{"formula": "Ni3Rh4Ge", "sg": "I4/mmm", "xc": "DFT (r2SCAN)", "nearest-neighbour Ni–Rh distance [angstrom]": 2.54, "nearest-neighbour Rh–Ge distance [angstrom]": 2.54}
{"formula": "MgRuAl4", "sg": "Pmma", "xc": "DFT (r2SCAN)", "nearest-neighbour Ru–Al distance [angstrom]": 2.50, "nearest-neighbour Mg–Ru distance [angstrom]": 2.76}
{"formula": "monoclinic Sc2CeRb3S6", "sg": "C2/m", "xc": "r²SCAN+rVV10", "nearest-neighbour Sc–S distance [angstrom]": 2.64, "nearest-neighbour Ce–S distance [angstrom]": 2.83, "nearest-neighbour Rb–S distance [angstrom]": 3.19}
{"formula": "monoclinic KAuSe2O8", "sg": "C2/m", "xc": "DFT (r2SCAN)", "nearest-neighbour Se–O distance [angstrom]": 1.61, "nearest-neighbour Au–O distance [angstrom]": 2.00, "nearest-neighbour K–O distance [angstrom]": 2.72}
{"formula": "monoclinic ScNaK2Br6", "sg": "P21/c", "xc": "r²SCAN+rVV10", "nearest-neighbour Sc–Br distance [angstrom]": 2.64, "nearest-neighbour Na–Br distance [angstrom]": 2.87, "nearest-neighbour K–Br distance [angstrom]": 3.25}
{"formula": "rhombohedral ordered Hf0.75Zr0.25Rh", "sg": "R-3m", "xc": "DFT (r2SCAN)", "nearest-neighbour Hf–Rh distance [angstrom]": 2.65, "nearest-neighbour Zr–Rh distance [angstrom]": 2.90}
{"formula": "triclinic URbI2Br8", "sg": "P-1", "xc": "r²SCAN+rVV10", "nearest-neighbour I–Br distance [angstrom]": 2.54, "nearest-neighbour U–Br distance [angstrom]": 2.66, "nearest-neighbour Rb–Br distance [angstrom]": 3.56}
{"formula": "Hf2FeCoIr2In2", "sg": "P-4m2", "xc": "DFT (r2SCAN)", "nearest-neighbour Co–In distance [angstrom]": 2.77, "nearest-neighbour Hf–Co distance [angstrom]": 2.77, "nearest-neighbour Hf–Ir distance [angstrom]": 2.77, "nearest-neighbour Ir–In distance [angstrom]": 2.77, "nearest-neighbour Fe–In distance [angstrom]": 2.78}
{"formula": "orthorhombic K2Na2Sb2F10·3H2O", "sg": "Cmcm", "xc": "DFT (r2SCAN)", "nearest-neighbour O–H distance [angstrom]": 0.97, "nearest-neighbour H–F distance [angstrom]": 1.98, "nearest-neighbour Sb–F distance [angstrom]": 2.00, "nearest-neighbour Na–F distance [angstrom]": 2.23, "nearest-neighbour K–F distance [angstrom]": 2.71}
{"formula": "monoclinic Cu5O8Se2Cl2", "sg": "P21/c", "xc": "r²SCAN+U", "nearest-neighbour Se–O distance [angstrom]": 1.68, "nearest-neighbour Cu–O distance [angstrom]": 1.92, "nearest-neighbour Cu–Cl distance [angstrom]": 2.26}
{"formula": "YPd5As2", "sg": "Immm", "xc": "DFT (r2SCAN)", "nearest-neighbour Pd–As distance [angstrom]": 2.38, "nearest-neighbour Y–As distance [angstrom]": 3.06}
{"formula": "tetragonal ZnPt9Sc2", "sg": "P4/mmm", "xc": "DFT (r2SCAN)", "nearest-neighbour spacing d(Pt–Pt) [angstrom]": 2.75, "nearest-neighbour Pt–Zn distance [angstrom]": 2.75, "nearest-neighbour Sc–Pt distance [angstrom]": 2.80}
{"formula": "tetragonal IrV2Ti2", "sg": "I4/mmm", "xc": "DFT (r2SCAN)", "nearest-neighbour spacing d(V–V) [angstrom]": 2.56, "nearest-neighbour Ti–Ir distance [angstrom]": 2.69}
{"formula": "C10H8N2O2S", "sg": "P-1", "xc": "r²SCAN+rVV10", "nearest-neighbour C–H distance [angstrom]": 1.08, "nearest-neighbour spacing d(N–N) [angstrom]": 1.12, "nearest-neighbour C–O distance [angstrom]": 1.23, "nearest-neighbour C–N distance [angstrom]": 1.31, "nearest-neighbour spacing d(C–C) [angstrom]": 1.39, "nearest-neighbour O–S distance [angstrom]": 1.49}
{"formula": "La6Cu8P8O3", "sg": "C222", "xc": "DFT (r2SCAN)", "nearest-neighbour spacing d(P–P) [angstrom]": 2.29, "nearest-neighbour La–O distance [angstrom]": 2.32, "nearest-neighbour Cu–P distance [angstrom]": 2.35, "nearest-neighbour La–P distance [angstrom]": 3.06}
{"formula": "triclinic Cu2CoAs2O8", "sg": "P-1", "xc": "r²SCAN+U", "nearest-neighbour As–O distance [angstrom]": 1.66, "nearest-neighbour Cu–O distance [angstrom]": 1.93, "nearest-neighbour Co–O distance [angstrom]": 1.97}